Simulation summary

Ba4O3 [R-3m] | r2SCAN+SOC | density of states within about 0.4 eV of the Fermi level: 0.388 states/eV per atom
V6Ge2P [P31m] | DFT-r2SCAN | density of states within about 0.4 eV of the Fermi level: 0.843 states/eV per atom
NbFe2Pd [P4/mmm], neutral Fe-on-Nb antisite, 32-atom cell | BEEF-vdW | density of states within about 0.4 eV of the Fermi level: 0.822 states/eV per atom | spin polarisation near the Fermi level: -78.26 % | net spin moment of the cell: 28.67 μB | largest spin moment on one atom: 2.901 μB
Nb5Si3 [P63/mcm] | GAM | density of states within about 0.4 eV of the Fermi level: 0.686 states/eV per atom
Ti4SnSiN2 [P-6m2], neutral Si-on-Sn antisite, 32-atom cell | DFT-r2SCAN | density of states within about 0.4 eV of the Fermi level: 0.534 states/eV per atom
Fe3Al2Si [P63/mmc], neutral Fe vacancy, 36-atom cell | DFT-PBEsol | density of states within about 0.4 eV of the Fermi level: 0.663 states/eV per atom | spin polarisation near the Fermi level: -31.74 % | net spin moment of the cell: 23.16 μB | largest spin moment on one atom: 1.522 μB
Ti4O5 [I4/m], Br substituting for O (4-fold site), 1 in 20 | HISS (remark: doubtful: the cell isn't fully relaxed) | density of states within about 0.4 eV of the Fermi level: 0.184 states/eV per atom
Rh4MgSr2As3 [C222] | TM | density of states within about 0.4 eV of the Fermi level: 0.558 states/eV per atom